Calculated properties

LDA on r2SCAN+rVV10 geometries run on freestanding (101)-oriented tetragonal ZrO2 (P42/nmc) thin film with a thickness of 6 cation layers, indexed on a 3.6 × 3.6 × 5.2 Å cell, 1×2 cell, bare, doped with 2 Y for Zr and 1 O vacancy per 91 Å² cell, dopants in the outermost cation layer (remark: the same calculation in r2SCAN+rVV10 missed its lab check) finished: energy of segregation from the film centre (negative if exothermic) = -0.796 eV per Y